At the PBEsol level, Al3GaO6 (R3) (+1% biaxial strain in the (0001) plane) shows an average electron effective mass of 0.37 m_0.